DD-r²SCANH gives ordered BiSBr0.5I0.5 (Pmm2) a calculated E_g of 2.26 eV. SevenNet-0+D3(BJ) (machine-learned potential) predicts that ZrP2O6F2 (P-3m1) (remark: without LO-TO splitting) has a highest phonon wavenumber at q = 0 (without LO–TO splitting) of 1086 cm^-1.